DFT results

| Crystal | Space group | Case | Theory | Electron affinity [eV] |
|---|---|---|---|---|
| V$_2$Mg$_2$CuO$_8$ | P2$_1$/c | (101) face, O (out of CuO$_2$) termination above MgO, half a plane of O, V, O, CuO (out of CuO$_2$), O, V, MgO and 2 O, from the bulk band edges | r2SCAN | 6.4 |